First-principles data

Within PBEsol, ordered SnS0.5Se0.5Te in C2, #5 (remark: doubtful) is found to have a static dielectric constant ε0 of 44.4.
Within rVV10, ordered In0.75Ga0.25Se0.5S0.5 in Cm, #8 (pressurized to 1.5 GPa) is found to have a V/N of 24.3 Å^3/atom.
Mg3BN3 in P4/mmm, #123 (biaxially strained by -2% in the (001) plane) was studied in PBEsol, where its E_strain equals 8.063 meV atom⁻¹ and its mean in-plane stress (negative in compression) equals -6.225 GPa.
Within r2SCAN, CdGaBiTe in R3m, #160 is found to have a mass density of 6.412 g/cm³, a mean nearest-neighbor separation of 2.743 Å, an a-axis lattice constant of 4.540 Å, a c-axis lattice parameter of 22.58 Å and a ⟨d⟩ from the Ga site to its 4 NNs of 2.743 Å.
Within r2SCAN, K2AuBr2Cl2 in Cmmm (-0.5% biaxial strain in the (001) plane) is found to have a largest K–ligand distance in the first coordination shell of 3.402 Å and a lattice strain Δd/d0 of the (001) planes of 0.285 %.
LaLu5WO12 in P1, #1 was studied in r2SCAN (remark: without LO-TO splitting), where its maximum zone-center phonon frequency (no LO-TO splitting) equals 797 1/cm.
Au8SeF6 in R-3 was studied in PBEsol, where its V/N equals 15.5 Å^3/atom.
Ag2LaAs2 in P-3m1, #164 (with the lattice vectors of Mg2LaAs2) was studied in HSE06, where its DOS within ~0.2 eV of EF equals 0.483 states/eV per atom.